First-principles data

4H-SiC (P63mc) with Ge on 6.25% of the C sites (3.0×10²¹ cm⁻³), periodic array of neutral dopants, site beside 4 Si (hexagonal), at the undoped r2SCAN lattice, site symmetry 3m, no spin-orbit coupling by r2SCAN (remark: not checked against measurements; another form is close in energy, and other methods may prefer it; the valence band edge is ill-defined) => valence band edge shift due to doping (lowest split component) -0.326 eV, Bloch spectral weight of the lowest level of the split VBM 63 %, dopant-induced energy shift of the second-lowest-lying state split from the valence-band edge 1.509 eV, spectral weight carried by the second-lowest component of the split valence band maximum 30 %